* monoclinic ZrO2 (P21/c), Cl on O's site next to Y on Zr's site, charge -1, spin 1/2, on the O site with 3 Zr at a mean 2.09 Å, about C1 symmetry, nucleus: Zr with 6 O at 2.09 to 2.29 Å and 1 Cl at 2.46 Å, with the most spin: PBEsol on HSE06 geometries spin-up minus spin-down electron count in the atom's Voronoi cell 0.305 electrons
* iridium (111) surface, bare before adsorption, with 11.8 × 10¹⁴ O atoms/cm² adsorbed, 0.76 nm² cell: r²SCAN+rVV10 (remark: a rebuilt layer, which a real surface needn't reach) q_Ir from Bader analysis before modification, averaged over surface Ir that will bond to 2 added O -0.07 e, average Bader charge on surface Ir atoms with 2 added O, after surface modification 0.54 e, average initial length of the Ir–Ir back bonds left unbroken by the modification, for surface Ir atoms that bond to 2 added O 2.699 angstrom, mean interatomic distance along intact Ir–Ir back bonds in the modified surface, for surface Ir binding 2 added O 2.730 angstrom
* wurtzite GaN (P6_3mc), Ca–Si complex (Ca_Ga–Si_Ga), charge +1, spin 1/2, about C1 symmetry, nucleus: N with 4 Ga at 1.93 to 1.96 Å, 2.89 Å from the atom with the most spin: r²SCAN on HSE06 geometries (remark: in a test radical the isotropic part was over 25% off the all-electron value) ¹⁴N Fermi contact hyperfine constant 5.11 MHz, axial part b of the ¹⁴N hyperfine interaction (A∥ = a_iso + 2b) 3.92 MHz
* alpha-Al2O3, Pt replacing Al (Pt_Al), charge +2, spin 1/2, about C1 symmetry, nucleus: Pt with 6 O at 1.90 to 1.98 Å, part of the defect and with the most spin: r²SCAN on HSE06 geometries spin-up minus spin-down electron count in the atom's Voronoi cell 0.335 electrons
* CC(O)CHC(C)O(ads) → CCCHC(C)O(ads) + O(ads) on Al/Cu-terminated η2-CuAl(001) in the b < c < a axis setting: harmonic transition-state theory on optB88-vdW//rev-vdW-DF2 (remark: the same calculation in rev-vdW-DF2 missed its lab check on barriers; the surface itself rearranges) log10 of the forward rate constant in s⁻¹ at 200 °C 5.5, log10 of the forward rate constant in s⁻¹ at 300 °C 6.9, log10 of the forward rate constant in s⁻¹ at 400 °C 7.9, log10 of the backward rate constant in site⁻¹ s⁻¹ at 300 °C and unit coverages -4.0
* (101)-oriented alpha-cristobalite SiO2 with 4.9 Q3 Si-OH surface sites per nm², loss peak (mostly the O-H stretch of weakly hydrogen-bonded OH bonded to Si; the higher in wavenumber of 2 such) in the infrared difference spectrum (after less before, reacting groups only, field normal to the surface, 20 cm-1 line width) of the step O-H* + Ir(EtCp)(cod) → O-Ir(cod)* + EtCpH (cod = 1,5-cyclooctadiene), 1.6 nm² cell: r²SCAN+rVV10 (remark: not checked against measurements; the product may have lower forms) IR band strength lost per cell, taken as that of one line with the same peak amplitude 8.9 km/mol
* a-InGaZnO (In:Ga:Zn = 1:4:1), O atom (neighbours Ga at 1.83 Å (which has 4 O), Ga at 1.84 Å (3 O), In at 2.15 Å (5 O); 2.96 Å from the defect) at an O vacancy holding one H (charge 0; as H on metal; the missing O was bonded to 1 In and 2 Ga; nearest metals Ga at 1.7 Å, Ga at 1.9 Å, In at 2.4 Å, Ga at 3.4 Å and Zn at 3.5 Å): DFT-r2SCAN (remark: a learned potential made the glass; it may ionize in a larger cell; this form is never the stable one in HSE06) integrated s spin density within the atom's PAW sphere 0.007 electrons, p-orbital spin population in the atom's PAW sphere 0.039 electrons
* amorphous In-Ga-Zn oxide (In:Ga:Zn = 1:3:6), O atom (bonded to 2 Ga and 1 Zn; 3.79 Å from the defect) at interstitial H (charge -1; as H on metal; nearest metals Zn at 1.7 Å, Ga at 1.9 Å, Zn at 2.1 Å, Ga at 2.4 Å and Zn at 2.9 Å): LAK on r²SCAN geometries (remark: such values missed their lab check; a learned potential made the glass; usually not the lowest form at this charge) nuclear quadrupole coupling constant C_Q of ¹⁷O 4.44 MHz
* Fe(CO)4(N2)⁻(g, loosely bound complex) → Fe(CO)4⁻(g) + N2(g): ωB97M-V//ωB97X-D3(BJ) (remark: not checked against measurements; the double hybrid and the other functionals disagree) D(0 K) 0.06 eV
* non-crystalline GeSe, reaction Ge-Se + HF → Ge-F + H-Se of one molecule with one Ge-Se bond, at one 2.37 Å bond picked for a low transition state, with the attacked Ge bonded to 2 Se and 2 Ge, and the leaving Se to 2 Ge at an angle of 113° to the bond: transition-state theory on r²SCAN+rVV10 (remark: not checked against measurements; a learned potential made the glass; other bonds change too; the highest of 2 saddles; the attacked bond doesn't fully break; no tunnelling or back reaction) log10(A/s⁻¹) at 25 °C (ZPE term included in A) 13.8, log10 of the rate constant in s⁻¹ from the pre-reaction complex at 400 °C 9.1, log10 of the reaction rate per bond in s⁻¹ at 400 °C, in equilibrium with the gas at 1 bar 4.9, log10(A/s⁻¹) at 400 °C (ZPE term included in A) 13.3, log10 of the rate constant in s⁻¹ from the pre-reaction complex at 900 °C 10.8, log10 of the reaction rate per bond in s⁻¹ at 900 °C, in equilibrium with the gas at 1 bar 5.6
* an intermediate of the gas-phase ligand exchange Rh(CH3)3F3 + Al(CH3)3 → Rh(CH3)4F2 + Al(CH3)2F, doublet, whose only reacting bonds are the old Al-C and the new Al-F, off the path: ωB97X-D3(BJ) r_Al–F (bond formed during the reaction) 1.69 angstrom, Al-F Mayer bond order (bond formed by the reaction) 0.92
* nitrided SiO2 on 4H-SiC(11-20), C atom (bonded to 4 Si at 1.86 to 1.93 Å; 3.7 Å from the defect's centre; 3.8 Å into the 4H-SiC from the interface) at interstitial H (charge -1; 6.8 Å into the 4H-SiC from the interface) in a stack: PBEsol ΔSCF on HSE06 geometries (remark: atoms' shifts narrowly missed their lab check; one small model of the interface) ΔE_B(C 1s) relative to the mean E_B inside the 4H-SiC without the defect -0.56 eV, carbon 1s chemical shift excluding final-state screening, referred to the average photoemission line inside the defect-free SiC (4H polytype) -0.57 eV, C 1s CLS, final-state part (ref. mean line inside defect-free 4H-SiC) 0.01 eV
* amorphous ternary oxide containing indium and gallium in a mole ratio of 1 to 2, O atom (bonded to 1 In and 2 Ga; 3.00 Å from the defect) at an O vacancy (charge 0; the missing O was bonded to 2 In and 1 Ga; nearest metals In at 1.8 Å, Ga at 1.8 Å, In at 2.5 Å, Ga at 3.6 Å and Ga at 3.6 Å): LAK on r²SCAN geometries (remark: such values missed their lab check; a learned potential made the glass) nuclear quadrupole coupling constant C_Q of ¹⁷O 5.93 MHz
* a-Al2O3/a-In3GaZn2O8 stack, O atom (bonded to 3 Al at 1.75 to 1.86 Å; 2.6 Å from the defect's centre; 4.9 Å into the amorphous Al2O3 from the interface) at an O vacancy with added H (charge +3; 4.7 Å into the amorphous Al2O3 from the interface) in a stack: DFT-HSE06 (remark: one small model of the interface; includes a wider rearrangement of the stack; atoms move off their sites; the passivant doesn't stay bonded at the defect) oxygen partial atomic charge (IAO scheme, ground state) -0.90 e
* beta-Si3N4 (P63/m), Hf on Si's site next to Hf on Si's site, charge -1, spin 1/2, about C1 symmetry, nucleus: N with 2 Si at 1.67 to 1.68 Å and 1 Hf at 2.02 Å, 2.02 Å from the atom with the most spin: DFT-HSE06 ¹⁴N Fermi contact hyperfine constant 8.14 MHz, axial part b of the ¹⁴N hyperfine interaction (A∥ = a_iso + 2b) 1.89 MHz, e²Qq/h (¹⁴N) 1.44 MHz, η_EFG 0.46, spin-up minus spin-down electron count in the atom's Voronoi cell 0.058 electrons, PAW-sphere s spin population of the atom 0.003 electrons
* gaseous Si(SiH3)F3, name: trifluoro(silyl)silane: binary-encounter-Bethe (BEB) theory on G0W0 levels//ωB97X-D3(BJ) (remark: not checked against measurements) electron-impact TICS at 15 eV 0.526 Å², electron-impact TICS at 20 eV 2.29 Å², electron-impact TICS at 30 eV 5.63 Å², electron-impact TICS at 50 eV 8.58 Å², electron-impact TICS at 70 eV 9.51 Å², electron-impact TICS at 100 eV 9.64 Å²
* amorphous HfO2 on monolayer WSe2, W atom (bonded to 5 Se at 2.49 to 2.54 Å and 1 W at 3.09 Å; 2.5 Å from the defect's centre; 3.1 Å into the monolayer WSe2 from the other interface) at a Se vacancy (charge -1; spin moment 1 μB; 1.6 Å into the monolayer WSe2 from the interface) in a stack: PBEsol ΔSCF on HSE06+D3(BJ) geometries (remark: atoms' shifts narrowly missed their lab check; one small model of the interface; the mean of any spin-split line) chemical shift of the W 4f line relative to its mean in defect-free monolayer WSe2 -0.58 eV
* SiOₓ (amorphous, x = 1.75, cell formula Si40O70), reaction Si-O + HCl → Si-Cl + H-O of one molecule with one Si-O bond, at one 1.63 Å bond picked as typical, with the attacked Si bonded to 4 O, and the leaving O to 2 Si at an angle of 137° to the bond: rev-vdW-DF2 on r²SCAN+rVV10 geometries (remark: not checked against measurements; the glass is a bond-switching model) pre-reactive complex energy relative to the separated reactants (free molecule and empty glass) -0.17 eV
* amorphous ternary oxide containing indium and zinc in a mole ratio of 1 to 3, O atom (bonded to 2 In and 2 Zn at 1.95 to 2.32 Å), defect-free, quenched sample 5: DFT-r2SCAN (remark: such values missed their lab check; a learned potential made the glass) nuclear quadrupole coupling constant C_Q of ¹⁷O 2.69 MHz, quadrupolar asymmetry 0.77
* bond scission of adsorbed Mo(CO)3 that gives Mo(CO)2* and CO* on the Si-terminated (110) surface of Mo5Si3: rev-vdW-DF2 (remark: this method puts whole depositions too far uphill) ΔE of reaction with adsorbates at infinite separation -0.09 eV
* the reaction Al(CH3)2F* → Al(CH3)F* + CH3* on Pt(111): rev-vdW-DF2 (remark: this method missed its lab check; a bond is so stretched that an adsorbate may be little more than its pieces; further bonds break past the saddle) activation barrier relative to the adsorbed reactant 0.07 eV
* the gas-phase ligand exchange Ir(Me-amd)(CO)2 + SiH3N(CH3)2 → Ir(N(CH3)2)(CO)2 + SiH3N(C(CH3)(NCH3))(CH3), Me-amd: N,N'-dimethylacetamidinate: PW6B95-D3(BJ)//ωB97X-D3(BJ) (remark: not checked against measurements; a far lower saddle may exist) ΔH_TS (298 K, singlet, step 2 of 2, vs. separated reactants) 67.7 kJ mol⁻¹
* Ag diffusion in bulk hcp Ru: RPBE (remark: the same calculation in r2SCAN missed its lab check) diffusion activation energy Q, including any defect formation 4.45 eV
* hydroxylated monoclinic HfO2(001), with 7.6 bridging OH per nm², then modified (OH replaced by Br: 5.7 per nm²), recoil ejection of HfBr from the surface, kick along the outward normal to the group HfBr as a whole with ligands that it shared with its neighbours, which has 4 Hf-O, 1 Hf-Br and 1 Br-Hf bonds to the surface and whose Hf lies 2.67 Å below the highest atom, 1.06 nm² cell at 0 K, one trajectory after a recoil of 15.82 eV, the departing fragment being the kicked atoms with any ligands that hung on them, less any that have broken away: r²SCAN molecular dynamics (remark: may be off, as the trajectory didn't conserve energy well) fragment magnetic moment from atomic-sphere integration, t = 16.3 fs 0.00 Bohr magnetons, fragment magnetic moment from atomic-sphere integration, t = 31.3 fs 0.00 Bohr magnetons, fragment magnetic moment from atomic-sphere integration, t = 50.8 fs 0.00 Bohr magnetons, fragment magnetic moment from atomic-sphere integration, t = 71.8 fs 0.00 Bohr magnetons, fragment magnetic moment from atomic-sphere integration, t = 98.8 fs 0.00 Bohr magnetons, fragment magnetic moment from atomic-sphere integration, t = 128.8 fs 0.00 Bohr magnetons